First-principles data

DFT (PBEsol) predicts that beta-quartz silicon dioxide has a ΔE (vs. I41/amd phase) of -10.63 meV atom⁻¹.